an As dangling bond (backed by two Ga) near the interface of Al2O3 on As-terminated GaAs(001), 0.7 Å into the GaAs from interface 1, the upper As-terminated (001) face of GaAs against Al2O3, total charge 0, reaction: among the atoms of As-H + HF, a step that breaks As-H and F-H and forms As-As and H-H by HISS (remark: one path at one site in one model; a more direct path may be much lower; a doubtful saddle; no saddle lies above both ends; not checked against measurements) -> energy of the transition state relative to the final state 1.41 eV
β-Si3N4(0001) with 6.0 F and 6.0 NH per nm², O atom (bonded to C and Al; accepting an H bond from N) of intact adsorbed AlMe2(OiPr), coverage 0.67 per nm² by HSE06 ΔSCF on r2SCAN+rVV10 geometries (remark: its lab check passed, but had no case like this; at best metastable, as a reacted form is lower) -> O 1s binding energy (referenced to the vacuum level of the adsorbate-free surface, calibrated to one measured line) 535.74 eV
amorphous Si2N2O with 1.7 NH2, 3.4 OH and 3.4 NH per nm², etch step (*N)(*O)2Si(NH2) + HF(g) + HF(g) → (*N)(*O)SiF(NH2) + *OH + HF(g) (HF breaking the Si-O back bond, with a second HF as the proton's relay), at the Si that starts bonded to O at 1.63, O at 1.64, N at 1.71 and N at 1.72 Å, whose 1.63 Å bond breaks, 1.18 nm² cell by r2SCAN+rVV10 (remark: not checked against measurements; a better way to the gas may need less; its edge-sharing tetrahedra may be unusually reactive; one patch of a glass that a learned potential made; one site of one small amorphous model; the surface is metastable, as it has a lower form) -> desorption energy of the gas-phase product 0.74 eV
an O vacancy with added F near the interface of HfO2/SiO2 on Si(001) (model 2), 0.0 Å into the Si from interface 1, the upper (001) face of Si against SiO2 by HSE06 (remark: one site in one model; not checked against measurements) -> F binding energy for a Fermi level at the top of the Si valence band, measured from interstitial F lying 6.6 Å into the Si (positive means bound) 1.61 eV, BE vs. interstitial F at depth 6.6 Å in Si (EF at Si midgap, positive = bound) 1.61 eV, energy gained on trapping F from an interstitial site 6.6 Å deep in the Si with EF at the bottom of the Si conduction band 1.71 eV
α-cristobalite SiO2(101) surface with 4.9 single silanol groups per nm², band of the bend of OH bonded to Si (the highest in wavenumber of 3 such; one mode per cell) at the reacting site after the step Si-O-H* + HfCl4 → Si-O-HfCl3* + HCl (earlier: SiCl4 binds at O-H and loses Cl as HCl, then H2O replaces the grafted group's Cl with OH, releasing HCl (three times)), 1.6 nm² cell by PBEsol (remark: such values missed their lab check in r2SCAN+rVV10; the product may have lower forms) -> harm. freq. 1234 cm⁻¹
As dangling bond with one As, one Ga and one In back-bond near the Al2O3/As-terminated In0.5Ga0.5As(001) interface, 1.4 Å into the In0.5Ga0.5As from interface 2, the lower As-terminated (001) face of In0.5Ga0.5As against Al2O3, total charge 0, reaction: As• + HCl → As-Cl + H by HISS (remark: one path at one site in one model; the dangling bond's spin starts on another atom; not checked against measurements) -> ΔE of reaction, isolated reactants to isolated products 1.93 eV
CO_ad on the RhAl(110) facet terminated by both Al and Rh in the presence of 11.9 preadsorbed aluminum atoms per nm², 1.01 nm² cell by r2SCAN+rVV10//rev-vdW-DF2 (remark: the same calculation in rev-vdW-DF2 missed its lab check on clean surfaces; the surface itself rearranges) -> adsorption energy, with more negative values meaning stronger binding -0.92 eV, adsorption energy penalty vs. the clean surface (positive = weaker binding) 1.14 eV
fluorinated α-Al2O3 (0001) surface with an F coverage of 15.3 nm⁻², reaction Al* + 3 F* + 2 CF3COOH(g) → Al vacancy + AlF(CF3COO)2(g) + 2 HF(g) at a top Al atom (originally bonded to 3 O and 3 F), 1.37 nm² cell by RPBE//r2SCAN+rVV10 (remark: r2SCAN+rVV10 missed its lab check on which materials etch) -> overall energy of reaction per atom etched 2.67 eV